Computed values

Formula; Symmetry; Method; Remark; Hole mass (harmonic mean over directions) [m_e]
Li3Sc3Pd2PtSi3; Imm2; r²SCAN; doubtful; 0.333